DFT results

formula, space group, case, method, E_surf [J/m²]
Ti-Nb-Tc compound TiNbTc₂, "Fm3̄m, #225", (331)-oriented surface, r²SCAN, 3.08